Simulation summary

compound & case & theory & remark & result \\
\hline
Si(111), with one CH3 on each top Si atom & recoil ejection of CH3 from the surface, CH3 launched as a whole along the outward normal, its C having 1 bond to surface Si and lying 0.40 Å below the outermost atom, 1.15 nm² surface cell, T = 0 K & PBEsol on r2SCAN geometries & the same calculation in r2SCAN missed its lab check on differences between elements' cohesive energies & single-point removal energy of neutral CH3 with no geometry optimization 3.77 eV \\
amorphous SiO2 with 4.1 Si-CH3 per nm² & recoil ejection of Si(CH3)2 from the surface, center-of-mass impulse on Si(CH3)2 along the outward normal, with its Si atom 2.64 Å below the highest atom and 2 Si-O bonds to the substrate, cell area 1.45 nm², T = 0 K & PBEsol on r2SCAN geometries & not checked against measurements; a learned potential made the glass & single-point removal energy of neutral Si(CH3)2 with no geometry optimization 11.23 eV \\
H/Si0.5Ge0.5(100)-(2×1) at a coverage of 1 H per dimer atom & recoil ejection of SiH from the surface, center-of-mass impulse on SiH along the outward normal, with its Si atom 1.47 Å below the highest atom and 3 Si-Ge bonds to the substrate, cell area 1.22 nm², T = 0 K & DFT-r2SCAN & not checked against measurements & single-point removal energy of neutral SiH with no geometry optimization 6.52 eV \\
NH2/NH-terminated amorphous Si3N4 after structural rearrangement & recoil ejection of NH from the surface, center-of-mass impulse on NH along the outward normal, with its N atom 2.12 Å below the highest atom and 2 N-Si bonds to the substrate, cell area 1.16 nm², T = 0 K & DFT-r2SCAN & not checked against measurements; a learned potential made the glass & single-point removal energy of neutral NH with no geometry optimization 7.30 eV \\
initially clean Cu(111) with 4.6 F atoms added per nm² & recoil ejection of F from the surface, fluorine at the very top of the slab, attached through 3 F–Cu bonds, recoiling perpendicularly outward, 0 K, 0.66 nm² cell & DFT-r2SCAN & this method missed its lab check on differences between elements' cohesive energies & energy required to fully detach neutral F without re-optimisation of any atomic positions 4.02 eV \\
p(2×2) asymmetric-dimer model of clean Ge(100) & recoil ejection of Ge from the surface, kick along the outward normal to the Ge atom, which has 4 Ge-Ge bonds to the surface and lies 1.62 Å below the highest atom, 1.28 nm² cell at 0 K & HSE06 on r2SCAN geometries & the same calculation in r2SCAN missed its lab check on differences between elements' cohesive energies & energy required to fully detach neutral Ge without re-optimisation of any atomic positions 6.75 eV \\
AlN(10-10), with one F on each top Al and one H on each top N & recoil ejection of NH from the surface, center-of-mass impulse on NH along the outward normal, with its N atom 1.60 Å below the highest atom and 3 N-Al bonds to the substrate, cell area 0.93 nm², T = 0 K & DFT-r2SCAN & not checked against measurements & single-point removal energy of neutral NH with no geometry optimization 8.10 eV \\